Relaxed structures from a DFT study of P on Sb's site at the Sb core of the 30° Shockley partial in GaSb (F-43m)

They can include metastable forms and reference structures, such as a clean host or a free molecule. Learned potentials proposed many of the starting structures, and made any amorphous part.

The defect in the dipole's cell (Ga288PSb287, charge +2), relaxed in r2SCAN:
576
Lattice="23.1983 -21.2788 1.0439 21.9976 21.2788 -0.9209 0 0 17.3492" pbc="T T T"
Sb 13.516 10.179 -0.391
Ga 16.041 11.051 -0.254
Ga 31.06 11.106 -0.338
Sb 18.602 6.636 -0.202
Sb 26.129 6.629 -0.169
Ga 21.112 7.51 -0.169
Ga 28.625 7.509 -0.226
Sb 21.086 10.168 -0.185
Sb 28.591 10.164 -0.233
Ga 23.593 11.047 -0.181
Sb 16.07 13.717 -0.223
Ga 18.591 14.593 -0.153
Ga 26.092 14.589 -0.18
Ga 18.667 3.98 -0.129
Ga 26.202 3.973 -0.108
Sb 23.594 13.704 -0.143
Sb 26.178 17.24 -0.129
Sb 18.664 17.254 -0.059
Ga 21.185 18.151 -0.037
Sb 14.005 -0.485 0.141
Ga 16.451 0.446 0.053
Ga 23.828 0.431 0.051
Ga 13.986 -3.147 0.278
Ga 29.068 -3.098 0.265
Sb 31.694 -7.505 0.433
Sb 34.229 -3.881 0.434
Ga 11.606 -6.833 0.502
Ga 34.211 -6.568 0.534
Sb 11.567 -4.223 0.476
Sb 9.059 -7.527 0.608
Ga 6.712 -3.218 0.582
Ga 36.774 -3.041 0.927
Sb 6.666 -0.516 0.889
Ga 4.237 0.449 1.033
Sb 44.599 -0.461 1.178
Ga 42.122 0.445 1.25
Sb 4.582 3.097 1.299
Sb 36.936 -0.396 1.415
Ga 7.126 3.992 1.373
Sb 7.181 6.652 1.479
Ga 37.319 4.054 1.622
Sb 37.357 6.693 1.662
Ga 9.718 7.499 1.691
Sb 12.358 3.044 1.83
Sb 34.833 3.218 1.827
Ga 32.355 7.586 1.791
Sb 32.328 10.231 1.808
Ga 12.256 11.094 1.751
Ga 14.864 3.974 1.947
Sb 14.809 6.634 1.859
Sb 29.887 6.639 1.933
Sb 17.311 10.177 1.928
Ga 27.338 11.04 1.945
Sb 10.367 -0.694 1.997
Ga 29.95 3.982 2.004
Sb 22.37 6.625 2.01
Ga 17.327 7.515 1.952
Ga 24.873 7.503 2.001
Sb 24.84 10.159 1.986
Ga 19.827 11.052 1.981
Sb 19.844 13.714 2.02
Sb 27.333 13.691 1.972
Ga 22.355 14.597 2.034
Sb 32.523 -0.439 2.131
Sb 19.937 3.09 2.064
Sb 27.463 3.089 2.064
Ga 22.44 3.969 2.075
Sb 22.437 17.256 2.113
Ga 24.956 18.15 2.079
Sb 25.131 -0.454 2.21
Ga 20.089 0.439 2.239
Ga 27.624 0.434 2.168
Ga 22.769 -17.268 2.343
Sb 17.599 -0.451 2.283
Ga 12.727 0.436 2.255
Sb 20.266 -18.168 2.383
Sb 22.838 -14.612 2.432
Ga 25.35 -13.73 2.439
Ga 22.833 -6.644 2.44
Sb 22.767 -3.987 2.369
Ga 17.727 -3.107 2.384
Ga 25.272 -3.108 2.374
Ga 17.851 -13.71 2.497
Sb 17.856 -11.059 2.523
Sb 25.373 -11.07 2.473
Ga 20.354 -10.178 2.474
Ga 27.888 -10.189 2.52
Sb 20.33 -7.523 2.456
Sb 27.88 -7.528 2.493
Ga 15.309 -6.661 2.532
Sb 15.236 -4.007 2.461
Sb 30.354 -3.982 2.477
Ga 32.865 -3.057 2.531
Ga 30.396 -6.642 2.576
Ga 10.337 -3.279 2.617
Sb 32.942 -11.1 2.684
Ga 12.847 -10.221 2.659
Sb 12.832 -7.581 2.692
Sb 35.478 -7.504 2.738
Ga 34.81 0.707 2.669
Ga 7.83 -6.712 2.822
Sb 7.837 -4.073 2.822
Ga 38.009 -6.657 2.978
Ga 8.106 0.425 2.968
Sb 38.068 -3.994 3.071
Ga 40.616 -3.13 3.16
Sb 3.061 -0.462 3.21
Ga 0.585 0.452 3.28
Sb 40.89 -0.474 3.403
Ga 38.42 0.392 3.516
Sb 8.43 3.049 3.518
Sb 38.54 3.084 3.737
Ga 36.112 7.558 3.849
Ga 10.993 3.878 3.92
Sb 10.993 6.57 3.891
Sb 13.517 10.178 3.948
Ga 33.626 4.178 3.983
Sb 33.585 6.788 3.974
Ga 13.513 7.497 4.002
Ga 31.091 11.059 4.018
Sb 18.595 6.63 4.137
Ga 28.633 7.517 4.108
Sb 28.596 10.169 4.103
Ga 16.038 11.058 4.085
Sb 16.062 13.727 4.118
Sb 16.148 3.089 4.159
Sb 31.21 3.092 4.157
Ga 18.662 3.972 4.213
Ga 26.203 3.968 4.228
Sb 26.138 6.625 4.166
Ga 21.106 7.507 4.17
Sb 21.084 10.166 4.152
Ga 23.591 11.047 4.157
Sb 23.604 13.707 4.192
Ga 18.585 14.595 4.19
Ga 26.109 14.588 4.16
Sb 26.163 17.249 4.238
Ga 31.28 0.409 4.31
Sb 23.71 3.086 4.254
Sb 18.657 17.256 4.286
Ga 21.181 18.15 4.297
Sb 21.388 -0.451 4.393
Sb 28.808 -0.456 4.391
Ga 16.286 0.443 4.424
Ga 23.876 0.433 4.371
Sb 24.006 -18.164 4.507
Ga 26.53 -17.271 4.513
Ga 21.498 -3.106 4.524
Sb 13.784 -0.478 4.538
Ga 19.022 -17.273 4.567
Sb 19.087 -14.615 4.649
Sb 26.602 -14.612 4.611
Ga 21.587 -13.725 4.608
Sb 21.602 -11.066 4.642
Ga 24.11 -10.186 4.638
Sb 24.091 -7.528 4.619
Ga 26.602 -6.652 4.647
Ga 19.074 -6.646 4.625
Sb 19.002 -3.992 4.552
Sb 26.542 -3.995 4.567
Ga 14.002 -3.128 4.642
Ga 29.051 -3.102 4.609
Ga 29.123 -13.725 4.68
Sb 29.159 -11.061 4.703
Ga 16.603 -10.182 4.7
Sb 16.58 -7.531 4.687
Sb 14.117 -11.087 4.795
Ga 31.685 -10.18 4.826
Sb 31.7 -7.503 4.769
Ga 11.546 -6.657 4.848
Sb 34.25 -3.882 4.768
Ga 34.221 -6.569 4.869
Sb 11.519 -3.988 4.863
Sb 9.069 -7.572 4.976
Ga 6.668 -3.144 5.067
Ga 36.82 -3.082 5.245
Sb 6.919 -0.481 5.2
Ga 34.895 0.705 5.183
Ga 4.422 0.452 5.331
Sb 44.518 -0.46 5.549
Ga 42.037 0.446 5.636
Sb 4.598 3.108 5.627
Sb 37.18 -0.464 5.7
Ga 7.142 3.973 5.683
Sb 7.194 6.639 5.8
Ga 37.344 4.06 5.918
Sb 37.364 6.697 5.998
Ga 9.724 7.498 6.021
Sb 34.871 3.207 6.078
Ga 12.257 11.097 6.089
Sb 12.318 3.024 6.185
Sb 14.796 6.618 6.202
Ga 32.353 7.577 6.183
Sb 32.337 10.213 6.184
Ga 14.843 3.951 6.292
Ga 29.94 3.984 6.305
Sb 22.373 6.625 6.345
Sb 29.879 6.639 6.274
Ga 17.317 7.505 6.29
Ga 24.875 7.501 6.333
Sb 17.306 10.168 6.263
Sb 24.839 10.156 6.322
Ga 19.823 11.044 6.317
Ga 27.338 11.031 6.284
Sb 27.326 13.681 6.321
Sb 32.746 -0.381 6.413
Sb 19.944 3.091 6.4
Sb 27.455 3.087 6.405
Ga 22.445 3.969 6.412
Sb 19.846 13.706 6.353
Ga 22.357 14.592 6.368
Ga 24.927 18.157 6.425
Ga 20.119 0.44 6.536
Sb 22.422 17.252 6.453
Sb 17.638 -0.456 6.556
Sb 25.093 -0.458 6.576
Ga 27.574 0.432 6.55
Sb 20.252 -18.167 6.725
Ga 22.759 -17.266 6.684
Sb 22.756 -3.989 6.711
Ga 17.751 -3.11 6.718
Ga 25.262 -3.111 6.715
Sb 22.833 -14.61 6.771
Ga 17.856 -13.705 6.829
Ga 25.344 -13.722 6.778
Sb 25.375 -11.062 6.81
Ga 20.353 -10.176 6.815
Sb 20.325 -7.521 6.8
Sb 27.89 -7.518 6.83
Ga 22.828 -6.645 6.782
Sb 15.27 -4.013 6.799
Sb 30.378 -3.959 6.808
Ga 12.567 0.421 6.76
Sb 17.854 -11.054 6.864
Ga 27.892 -10.18 6.86
Ga 15.319 -6.667 6.861
Ga 30.41 -6.626 6.909
Ga 32.894 -3.018 6.852
Sb 32.945 -11.101 7.02
Ga 12.849 -10.227 6.964
Sb 12.838 -7.588 6.958
Sb 35.475 -7.502 7.08
Ga 10.302 -3.263 7.138
Ga 7.817 -6.719 7.168
Ga 38.004 -6.652 7.329
Sb 7.811 -4.08 7.251
Sb 38.058 -3.987 7.438
Ga 40.605 -3.118 7.511
Sb 3.113 -0.452 7.475
Ga 7.942 0.474 7.495
Ga 0.637 0.456 7.561
Sb 10.292 -0.672 7.748
Sb 40.773 -0.453 7.799
Sb 8.393 3.086 7.881
Ga 38.282 0.479 7.951
Sb 38.512 3.139 8.088
Sb 10.984 6.58 8.233
Ga 36.109 7.565 8.186
Ga 10.975 3.894 8.271
Ga 33.642 4.017 8.303
Sb 33.621 6.676 8.313
Ga 13.507 7.5 8.341
Sb 13.517 10.179 8.284
Sb 28.59 10.156 8.443
Ga 16.042 11.051 8.422
Ga 31.072 11.07 8.36
Sb 16.165 3.086 8.495
Sb 31.177 3.121 8.485
Ga 18.668 3.981 8.547
Sb 18.601 6.637 8.473
Sb 26.127 6.624 8.506
Ga 21.111 7.509 8.507
Ga 28.623 7.504 8.451
Sb 21.084 10.167 8.491
Ga 23.59 11.044 8.495
Sb 16.072 13.718 8.452
Sb 23.594 13.703 8.534
Ga 18.595 14.594 8.522
Ga 26.094 14.583 8.503
Ga 31.406 0.476 8.556
Sb 23.706 3.084 8.595
Ga 26.201 3.969 8.568
Sb 26.127 17.24 8.583
Sb 18.677 17.255 8.619
Ga 21.204 18.151 8.648
Sb 21.335 -0.452 8.746
Sb 28.912 -0.446 8.689
Ga 16.457 0.448 8.731
Ga 23.827 0.429 8.726
Sb 24.014 -18.161 8.836
Ga 26.534 -17.264 8.844
Sb 14.014 -0.485 8.821
Ga 19.019 -17.27 8.912
Sb 26.605 -14.608 8.941
Ga 21.585 -13.725 8.948
Sb 18.99 -3.988 8.905
Sb 26.553 -3.986 8.9
Ga 21.489 -3.106 8.87
Ga 29.066 -3.098 8.939
Sb 19.082 -14.611 8.988
Ga 29.133 -13.741 9.009
Sb 21.606 -11.066 8.979
Sb 29.162 -11.072 9.037
Ga 16.592 -10.185 9.042
Ga 24.114 -10.185 8.977
Sb 16.564 -7.532 9.033
Sb 24.099 -7.525 8.955
Ga 19.06 -6.644 8.968
Ga 26.61 -6.645 8.982
Ga 14.03 -3.148 8.979
Sb 14.094 -11.064 9.138
Sb 31.694 -7.506 9.107
Sb 34.231 -3.881 9.107
Ga 31.684 -10.184 9.161
Ga 11.609 -6.832 9.174
Ga 34.212 -6.568 9.209
Sb 11.622 -4.219 9.182
Sb 9.075 -7.577 9.312
Ga 6.611 -3.132 9.468
Ga 36.778 -3.041 9.599
Sb 6.654 -0.455 9.609
Ga 4.219 0.48 9.718
Sb 44.606 -0.459 9.856
Ga 42.127 0.444 9.925
Sb 4.568 3.119 9.975
Ga 7.125 3.98 10.048
Sb 36.938 -0.396 10.088
Sb 7.183 6.643 10.153
Ga 37.319 4.053 10.296
Sb 37.357 6.692 10.338
Ga 9.718 7.496 10.366
Ga 12.256 11.093 10.426
Sb 12.355 3.042 10.505
Sb 34.834 3.218 10.502
Sb 14.808 6.633 10.535
Ga 32.356 7.585 10.482
Sb 32.33 10.23 10.515
Ga 14.861 3.973 10.622
Sb 29.887 6.639 10.611
Ga 17.326 7.515 10.627
Sb 17.311 10.176 10.604
Ga 27.339 11.041 10.619
Sb 10.365 -0.687 10.677
Sb 19.937 3.09 10.74
Sb 27.464 3.09 10.74
Ga 29.95 3.982 10.681
Sb 22.371 6.625 10.685
Ga 24.873 7.504 10.675
Sb 24.841 10.159 10.661
Ga 19.827 11.052 10.657
Sb 19.844 13.714 10.696
Sb 27.334 13.692 10.655
Ga 22.355 14.597 10.713
Sb 32.523 -0.439 10.805
Ga 27.624 0.434 10.843
Ga 22.44 3.969 10.751
Sb 22.439 17.256 10.815
Ga 24.958 18.15 10.798
Sb 25.13 -0.454 10.885
Ga 12.728 0.434 10.933
Ga 20.092 0.439 10.916
Ga 22.769 -17.268 11.019
Sb 22.768 -3.987 11.044
Ga 25.273 -3.108 11.049
Sb 17.603 -0.452 10.961
Sb 20.267 -18.168 11.057
Sb 22.838 -14.612 11.107
Ga 25.35 -13.729 11.117
Sb 25.373 -11.07 11.149
Ga 20.355 -10.178 11.149
Sb 20.33 -7.523 11.132
Ga 22.833 -6.644 11.115
Ga 17.733 -3.107 11.076
Ga 17.851 -13.71 11.171
Sb 17.856 -11.059 11.198
Ga 27.888 -10.189 11.193
Sb 27.88 -7.529 11.167
Ga 15.309 -6.661 11.212
Ga 30.396 -6.642 11.249
Sb 15.244 -4.007 11.171
Sb 30.354 -3.982 11.15
Ga 32.865 -3.057 11.204
Ga 12.846 -10.218 11.34
Ga 10.332 -3.277 11.291
Ga 34.81 0.705 11.341
Sb 32.942 -11.102 11.359
Sb 12.83 -7.577 11.371
Sb 35.478 -7.505 11.412
Ga 7.83 -6.707 11.5
Sb 7.838 -4.069 11.609
Ga 38.009 -6.658 11.652
Sb 38.069 -3.994 11.744
Ga 8.109 0.423 11.684
Ga 40.616 -3.13 11.833
Sb 3.064 -0.46 11.894
Ga 0.587 0.452 11.963
Sb 40.891 -0.475 12.077
Ga 38.421 0.391 12.189
Sb 8.426 3.047 12.205
Sb 38.542 3.083 12.412
Ga 36.113 7.558 12.525
Ga 10.991 3.871 12.599
Sb 10.991 6.565 12.567
Sb 13.515 10.175 12.623
Ga 33.628 4.173 12.661
Sb 33.59 6.781 12.656
Ga 13.51 7.494 12.678
Ga 31.08 11.097 12.715
Sb 16.145 3.087 12.834
Sb 31.211 3.09 12.833
Sb 18.595 6.629 12.812
Sb 26.141 6.63 12.841
Ga 21.107 7.508 12.846
Ga 28.635 7.523 12.785
Sb 21.087 10.167 12.828
Sb 28.598 10.177 12.779
Ga 23.594 11.049 12.833
Ga 16.036 11.056 12.761
Sb 16.059 13.725 12.794
Ga 26.108 14.594 12.842
Sb 23.712 3.089 12.93
Ga 18.66 3.971 12.889
Ga 26.205 3.972 12.904
Sb 23.605 13.708 12.869
Ga 18.582 14.593 12.866
Sb 26.211 17.249 12.948
Ga 23.879 0.435 13.047
Ga 31.28 0.407 12.984
Sb 18.646 17.254 12.965
Ga 21.165 18.148 12.981
Sb 28.808 -0.457 13.066
Sb 21.391 -0.45 13.069
Ga 16.286 0.441 13.101
Sb 24.005 -18.163 13.184
Ga 19.023 -17.273 13.242
Ga 26.528 -17.269 13.2
Sb 19.012 -3.992 13.235
Sb 26.544 -3.995 13.241
Ga 21.506 -3.105 13.203
Sb 13.783 -0.481 13.214
Sb 19.088 -14.615 13.323
Sb 26.601 -14.611 13.291
Ga 21.588 -13.726 13.283
Sb 21.604 -11.067 13.316
Ga 24.111 -10.187 13.314
Sb 24.092 -7.529 13.294
Ga 26.603 -6.653 13.321
Ga 19.076 -6.647 13.302
Ga 13.965 -3.129 13.34
Ga 29.053 -3.103 13.283
Ga 29.123 -13.725 13.352
Sb 29.159 -11.061 13.376
Ga 16.606 -10.183 13.377
Sb 16.582 -7.533 13.365
Sb 31.7 -7.503 13.443
Sb 34.249 -3.883 13.441
Sb 14.12 -11.087 13.471
Ga 31.685 -10.181 13.499
Ga 11.538 -6.643 13.519
Ga 34.22 -6.569 13.542
Sb 11.46 -3.978 13.57
Sb 9.051 -7.52 13.682
Ga 6.767 -3.218 13.946
Ga 36.818 -3.084 13.917
Sb 6.945 -0.522 13.923
Ga 34.897 0.7 13.855
Ga 4.442 0.425 14.015
Sb 44.513 -0.461 14.225
Ga 42.033 0.447 14.312
Sb 4.606 3.09 14.303
Sb 37.182 -0.466 14.373
Ga 7.139 3.983 14.362
Sb 7.192 6.646 14.475
Ga 37.345 4.059 14.592
Sb 37.367 6.696 14.672
Ga 9.724 7.498 14.694
Sb 34.874 3.199 14.753
Ga 12.256 11.096 14.763
Sb 12.306 3.002 14.863
Sb 14.79 6.608 14.877
Sb 29.88 6.641 14.948
Ga 32.353 7.581 14.857
Sb 17.303 10.163 14.938
Sb 32.338 10.22 14.858
Ga 14.833 3.937 14.967
Ga 29.941 3.985 14.979
Sb 22.383 6.637 15.019
Ga 17.312 7.498 14.964
Ga 24.886 7.522 15.007
Sb 24.861 10.183 14.997
Ga 19.82 11.041 14.992
Ga 27.365 11.073 14.959
Sb 19.842 13.702 15.028
Sb 27.365 13.739 14.997
Ga 22.351 14.589 15.043
Sb 32.746 -0.382 15.088
Sb 19.948 3.096 15.074
Sb 27.457 3.088 15.08
Ga 22.45 3.978 15.087
Sb 22.413 17.248 15.128
Ga 24.918 18.144 15.098
Sb 17.64 -0.454 15.231
Ga 20.122 0.443 15.211
Ga 27.576 0.433 15.225
Sb 25.095 -0.457 15.251
Sb 20.251 -18.167 15.401
Ga 22.759 -17.267 15.361
Sb 22.833 -14.61 15.447
Sb 22.764 -3.989 15.387
Ga 17.748 -3.108 15.392
Ga 25.268 -3.111 15.39
Ga 12.541 0.387 15.431
Ga 17.858 -13.706 15.504
Ga 25.345 -13.723 15.457
Sb 17.858 -11.056 15.538
Sb 25.375 -11.063 15.487
Ga 20.356 -10.178 15.49
Ga 27.891 -10.18 15.534
Sb 20.328 -7.523 15.475
Sb 27.89 -7.518 15.504
Ga 15.316 -6.669 15.535
Ga 22.83 -6.645 15.457
Sb 15.264 -4.014 15.474
Sb 30.378 -3.96 15.483
Ga 32.894 -3.019 15.526
Ga 12.85 -10.221 15.637
Sb 12.832 -7.582 15.629
Ga 30.41 -6.626 15.583
Sb 32.944 -11.101 15.694
Sb 35.472 -7.503 15.754
Ga 7.821 -6.501 15.849
Ga 10.101 -3.329 15.831
P 7.826 -4.082 15.915
Ga 38.001 -6.653 16.004
Sb 38.049 -3.988 16.113
Sb 3.104 -0.464 16.148
Ga 40.591 -3.118 16.185
Ga 0.632 0.455 16.236
Ga 7.946 0.511 16.178
Sb 10.252 -0.718 16.419
Sb 40.769 -0.454 16.474
Ga 38.278 0.479 16.626
Sb 8.398 3.11 16.559
Sb 38.512 3.139 16.763
Ga 10.982 3.9 16.947
Sb 10.986 6.584 16.907
Ga 36.11 7.565 16.858
Ga 33.643 4.013 16.974
Sb 33.624 6.671 16.981
Ga 13.509 7.501 17.015
Ga 31.407 0.475 17.231
Sb 16.163 3.084 17.168
Sb 31.177 3.119 17.159
Sb 23.707 3.086 17.269
Sb 21.337 -0.45 17.42
Sb 28.913 -0.447 17.364
Sb 24.016 -18.163 17.511
Ga 26.542 -17.28 17.521
Ga 21.492 -3.105 17.542
Ga 19.018 -17.269 17.587
Sb 26.607 -14.619 17.617
Ga 21.585 -13.725 17.623
Sb 24.1 -7.525 17.63
Ga 19.061 -6.645 17.64
Sb 18.995 -3.988 17.574
Sb 26.555 -3.986 17.576
Sb 19.083 -14.611 17.664
Ga 29.13 -13.738 17.684
Sb 21.607 -11.067 17.654
Sb 29.16 -11.07 17.712
Ga 16.595 -10.187 17.715
Ga 24.114 -10.184 17.652
Sb 16.565 -7.534 17.705
Ga 26.611 -6.645 17.657
Sb 14.096 -11.065 17.808
Ga 31.683 -10.184 17.836
